Simulation summary

chalcopyrite ZnSiAs₂ was studied in r2SCANh, where its volume equals 21.4 Å³ per atom.